Computed values

Mg on Si's site in 3C-SiC [F-43m] (net spin 2 μB at charge 0 and 1 μB at charge -1) was studied in HISS (remark: such values missed their lab check), where its vertical emission energy for recombination of a conduction band electron with the defect in charge state 0 equals 1.25 eV, its vertical photoionisation energy for electron release from charge state -1 equals 2.14 eV, its vertical transition energy for radiative hole capture, initial charge state -1 equals 0.62 eV and its vertical photoionisation energy for hole release from charge state 0 equals 1.50 eV.
Ti on Hf's site next to a vacancy of O in monoclinic HfO2 [P21/c] (on the O site with 3 Hf neighbours at a mean 2.08 Å, net spin 0 μB at charge +2 and 1 μB at charge +1) was studied in HSE06 hybrid DFT (remark: such energies were too low in their lab check), where its vertical emission energy for recombination of a conduction band electron with the defect in charge state +2 equals 1.59 eV and its vertical photoionisation energy for electron release from charge state +1 equals 3.67 eV.